DFT results

- Ag₂GeTe₄Tl₂ (Ibam), (100) surface: DFT (r2SCAN) surface energy 0.20 J/m²
- C40 NbSi₂ (P6₂22), (101̄0) surface: DFT (r2SCAN) surface energy 2.27 J/m²
- BCdGaO₄ (Pnma), (010) surface: DFT (r2SCAN) surface energy 0.86 J/m²
- F₁₀Mg₃Tl₄ (I4/mmm), (001) surface: DFT (r2SCAN) surface energy 0.11 J/m²
- Ag₂₄PS₃₂Sb₇ (Cm), (100) surface: DFT (r2SCAN) surface energy 0.18 J/m²
- HoRh₄Si₂ (Pnma), (001) surface: DFT (r2SCAN) surface energy 1.87 J/m²
- HfMoN (P4/nmm), (001) surface: r²SCAN+rVV10 surface energy 1.90 J/m²
- KO₈V₃ (P2₁/m), (001) surface: r²SCAN+rVV10 surface energy 0.30 J/m²
- Al₁₆Fe₃Y₄ (P4/mmm), (101) surface: DFT (r2SCAN) surface energy 1.50 J/m²
- Magnéli phase V5O9 (P-1), (10-2) surface: r²SCAN+U surface energy 0.83 J/m²
- wurtzite-derived Mg2SbN3 (Cmc21), (001) surface: r²SCAN+rVV10 (remark: may be polar) surface energy 1.84 J/m²
- B₃KO₉Sr₄ (Ama2), (211) surface: DFT (r2SCAN) (remark: may be polar) surface energy 0.98 J/m²
- AsBePSi (I2₁2₁2₁), (110) surface: r²SCAN+rVV10 surface energy 1.24 J/m²
- K2MgSiO4 (Pca21), (201) surface: DFT (r2SCAN) surface energy 0.91 J/m²
- Cu₃Pt₄Si (I4/mmm), (112) surface: DFT (r2SCAN) surface energy 1.75 J/m²
- Mo₃O₈Zn₂ (P6₃mc), (101̄0) surface: r²SCAN+U+rVV10 surface energy 2.20 J/m²
- calcium-ferrite-type CaGa₂O₄ (Pnma), (001) surface: r²SCAN+rVV10 surface energy 1.58 J/m²
- trirutile O₆V₂W, (110) surface: DFT (r2SCAN) surface energy 0.86 J/m²
- Li2MgSnS4 (Pmn21), (120) surface: DFT (r2SCAN) surface energy 0.35 J/m²
- delafossite CuRhO2 (R-3m), (11-20) surface: DFT (r2SCAN) surface energy 1.56 J/m²
- EuPd₄Pr (F4̄3m), (111) surface: DFT (r2SCAN) surface energy 1.28 J/m²
- P₃Pd₂Sr₃ (Cmcm), (130) surface: DFT (r2SCAN) surface energy 0.78 J/m²
- Ge₃Mn₅ (P6₃/mcm), (112̄2) surface: DFT (r2SCAN) surface energy 1.20 J/m²
- B₄Zr (P4/mbm), (221) surface: r²SCAN+rVV10 surface energy 1.52 J/m²
- Cu₂GeS₂Te (Cc), (131̄) surface: DFT (r2SCAN) surface energy 0.35 J/m²
- CoFe₅ (Cmmm), (041) surface: DFT (r2SCAN) surface energy 2.78 J/m²
- 6H-perovskite Ba₃MgO₉Ru₂, (213̄0) surface: DFT (r2SCAN) surface energy 1.14 J/m²
- CaAl(HAsO₄)(AsO₄)·2H₂O (P2₁), (001) surface, alternative termination: r²SCAN+rVV10 surface energy 0.84 J/m²
- double perovskite La₂LiO₆Ru, (102̄) surface: DFT (r2SCAN) surface energy 1.05 J/m²
- Fe₄Si₄Zr₃ (Immm), (011) surface: r²SCAN+rVV10 surface energy 2.29 J/m²
- AsLaNNi₂ (Cmcm), (112) surface, non-spin-polarized: DFT (r2SCAN) surface energy 0.94 J/m²
- Ag₂CdGa₂S₈Zn₃ (P1), (010) surface: DFT (r2SCAN) surface energy 0.43 J/m²